Simulation summary

At the r2SCAN meta-GGA level, silver substituting for hafnium in baddeleyite-type HfO₂ (charge -3, atom: Hf with 7 O at 1.93 to 2.33 Å, 3.9 Å from the defect) shows a QTAIM atomic charge of Hf in the ground state of 2.60 e and a Δq_Bader(Hf) relative to the pristine bulk of -0.05 e.